{"compound": "chromium nickel boride (Cr₂Ni₃B₆)", "space_group": "Amm2, orthorhombic", "method": "r²SCAN", "magnetic moment [Bohr magnetons per atom]": 0.02}
{"compound": "lithium barium palladium germanide (LiBaPd₂Ge₂)", "space_group": "P-3m1, trigonal", "method": "r²SCAN", "mean Bader basin volume V_Bader of Li [Å^3]": 3.3, "mean Bader basin volume V_Bader of Ba [Å^3]": 28.4, "mean Bader basin volume V_Bader of Pd [Å^3]": 23.4, "mean Bader basin volume V_Bader of Ge [Å^3]": 22.9}
{"compound": "LaNi4B", "space_group": "P6/mmm", "method": "r²SCAN", "interband ε_2 at 0.5 eV": 65, "interband ε_2 at 0.75 eV": 51, "interband ε_2 at 1 eV": 44, "interband ε_2 at 1.25 eV": 29, "interband ε_2 at 1.5 eV": 26, "interband ε_2 at 2 eV": 27}
{"compound": "γ-palladium(II) chloride", "space_group": "P2₁/c, monoclinic", "method": "r2SCAN+rVV10", "11 component of the elastic stiffness tensor in Voigt notation [GPa]": 31.6, "12 component of the elastic stiffness tensor in Voigt notation [GPa]": 15.4, "13 component of the elastic stiffness tensor in Voigt notation [GPa]": 29.1, "22 component of the elastic stiffness tensor in Voigt notation [GPa]": 27.0, "23 component of the elastic stiffness tensor in Voigt notation [GPa]": 21.6, "33 component of the elastic stiffness tensor in Voigt notation [GPa]": 122}
{"compound": "Sc2CrTeO8", "space_group": "Cmmm", "method": "r²SCAN", "electron DOS mass m_de [m0]": 7.0, "effective density of states at the conduction band edge at room temperature [cm⁻³]": 4.6e+20, "energy of the next same-spin conduction band above the lowest conduction band [eV]": 1.47, "hole mass [m0]": 13, "hole DOS mass m_dh [m0]": 14, "effective density of states at the valence band edge at room temperature [cm⁻³]": 1.3e+21}
{"compound": "nickel tin selenide (NiSnSe)", "space_group": "P2₁3, cubic", "method": "r²SCAN", "remark": "metallic, and in good metals electrons carry most of the heat", "Pugh ratio (K/G)": 1.80, "longitudinal wave speed c_L [km s⁻¹]": 4.73, "v_t [km s⁻¹]": 2.67, "average sound speed v_avg [km s⁻¹]": 2.97, "Θ_D [K]": 334, "theoretical minimum κ_L [W m-1 K-1]": 0.80}
{"compound": "YScAgAu", "space_group": "P4mm", "method": "r²SCAN", "C_abs/V of a small sphere in water (400–700 nm) [μm²/μm³]": 29, "C_abs/V of a small sphere in water (700–1350 nm) [μm²/μm³]": 8.2}
{"compound": "sodium titanium selenide (Na₂TiSe₃)", "space_group": "P2₁/m, monoclinic", "method": "r2SCAN with spin–orbit coupling", "spin-splitting energy ΔE (VB) [meV]": 0.00, "VB spin-splitting coefficient α [eV Å]": 0.00, "spin-orbit-induced spin splitting in the conduction band [meV]": 0.00, "CB spin-splitting coefficient α [eV Å]": 0.00}